{"compound": "rock-salt ZrN", "system": "(001) surface, 11.4 Å film", "method": "PBEsol", "mean NN distance [angstrom]": 2.233, "film thickness (nucleus to nucleus) [angstrom]": 9.232, "minimum interatomic distance [angstrom]": 2.167}
{"compound": "SnGeSe2", "system": "sheet", "method": "rSCAN", "theoretical energy gap [eV]": 1.07}
{"compound": "BaSrHfTiO6", "space_group": "Pmmm", "method": "PBEsol+U", "arithmetic mean of the Voigt and Reuss shear moduli [GPa]": 104.1, "VRH Young's modulus [GPa]": 260.6, "largest normal-mode wavenumber at the simulation cell's Brillouin-zone center [1/cm]": 790.4, "Hill-averaged Poisson ratio": 0.252, "longitudinal sound velocity vl (polycrystalline) [km/s]": 6.739, "transverse acoustic velocity vT in polycrystalline form [km/s]": 3.881}
{"compound": "AlBN2", "space_group": "R3m", "system": "(11-20) surface, 14.2 Å film", "method": "PBE", "remark": "doubtful: the cells may differ in a second way, such as a distortion that only some of them made, so their differences needn't come from the stated change", "VBM depth below vacuum [eV]": 4.76}
{"compound": "TiPtSTe3", "space_group": "Pm", "system": "Se-on-Te substitution (site 2 of 3), 1 in 12", "method": "PBE+D3(BJ)", "density of states N(E) averaged over approximately EF ± 0.4 eV [states/eV per atom]": 0.284}
{"compound": "D03-ordered Fe3Al", "system": "(110) surface, 6.1 Å film", "method": "PBE", "vacuum work function [eV]": 4.70}
{"compound": "FePtNi6", "space_group": "Fm-3m", "method": "TPSS", "remark": "doubtful: it includes the strain energy of another functional's geometry", "alloy formation enthalpy from the Pm-3m parent compounds PtNi3 and FeNi3 [meV atom⁻¹]": 14.39}
{"compound": "low cristobalite (SiO2)", "system": "(001) surface, 7.1 Å film", "method": "HSE06@PBE", "theoretical energy gap [eV]": 5.43, "experiment": "bulk SiO2 (quartz, P3121): band gap 9.0 eV (approximate)"}
{"compound": "Ca3SiN", "space_group": "Pm-3m", "method": "PBEsol", "mean atomic volume [A^3/atom]": 21.3}
{"compound": "Li2PdIn", "space_group": "F-43m", "method": "PBEsol", "unit-cell parameter a [angstrom]": 6.305, "ρ [g/cm^3]": 6.232, "mean NN distance [angstrom]": 2.730, "minimum interatomic distance [angstrom]": 2.730}
{"compound": "ordered BeSe0.25S0.75", "space_group": "P-43m", "method": "r2SCAN", "largest normal-mode wavenumber at the simulation cell's Brillouin-zone center [1/cm]": 662.3, "alloy formation enthalpy from the F-43m parent compounds BeSe and BeS [meV atom⁻¹]": 12.31}
{"compound": "GeSi5", "space_group": "I-4m2", "method": "PBEsol", "theoretical largest energy gap near the Fermi level [eV]": 0.426, "theoretical HOMO-LUMO energy gap ΔEHL [eV]": 0.426}
{"compound": "CdAlGaS4", "space_group": "I-4", "method": "PBEsol+D3(BJ)", "remark": "doubtful", "harmonic mean of the directional hole effective masses [m_e]": 0.496}
{"compound": "HfSnGe2Si2N8", "space_group": "P1", "method": "r2SCAN", "theoretical energy gap [eV]": 2.01}
{"compound": "Ti4VCN4", "space_group": "Immm", "system": "(001) surface, 7.4 Å film", "method": "r2SCAN", "density of states N(E) averaged over approximately EF ± 0.2 eV [states/eV per atom]": 0.550}
{"compound": "SnGeCSi5", "space_group": "Amm2", "method": "GFN1-xTB (tight binding)", "remark": "doubtful: it relaxed to a cell whose proportions differ from the given one's by over 8%", "density of states N(E) averaged over approximately EF ± 0.4 eV [states/eV per atom]": 0.251, "largest normal-mode wavenumber at the simulation cell's Brillouin-zone center [1/cm]": 471.6, "alloy formation enthalpy from the Amm2 parent compounds SnGe2Si5 and SnC2Si5 [meV atom⁻¹]": 86.56}
{"compound": "VCoSi", "space_group": "F-43m", "system": "Pd-on-Co substitution, 12.5% Pd", "method": "r2SCAN", "unit-cell parameter a [angstrom]": 5.427, "average of the 8 shortest interatomic distances from the doping site [angstrom]": 2.448, "per-atom volume change ΔV/V0 [%]": 2.606}
{"compound": "ordered Hf0.25Zr0.75O2", "space_group": "Pmm2", "system": "neutral O vacancy (site 5 of 6), 24-atom cell", "method": "PBE0@PBE", "theoretical largest energy gap near the Fermi level [eV]": 3.479, "theoretical HOMO-LUMO energy gap ΔEHL [eV]": 2.544}
{"compound": "TiOBr", "space_group": "Pmmn", "method": "MACE-MPA-0 (machine-learned potential)", "remark": "doubtful: it includes the strain energy of another functional's geometry", "E_f [eV atom⁻¹]": -2.28}
{"compound": "HfZrTiSe6", "system": "neutral Hf vacancy in a sheet, 36-atom cell", "method": "PBE", "z_max − z_min of the atomic positions [angstrom]": 3.168, "average outward relaxation of the first-neighbor shell around the defect [angstrom]": -0.005, "maximum host-atom displacement [angstrom]": 0.104}
{"compound": "WO2", "space_group": "R3m", "system": "2D slab, 4 layers", "method": "PBE+D3(BJ)", "energy of cleavage [J m⁻²]": 0.51}
{"compound": "NbAsO5", "space_group": "P4/nmm", "method": "PBE", "ρ [g/cm^3]": 4.332, "mean NN distance [angstrom]": 1.724, "unit-cell parameter a [angstrom]": 6.767, "c [angstrom]": 4.149}
{"compound": "BaSi", "space_group": "Cmcm", "system": "(100) surface, 5.0 Å film", "method": "PBEsol", "density of states N(E) averaged over approximately EF ± 0.2 eV [states/eV per atom]": 1.081}
{"compound": "Cu", "system": "slab cut parallel to the (111) plane, about 8 Å thick", "method": "r2SCAN", "vacuum work function [eV]": 4.77}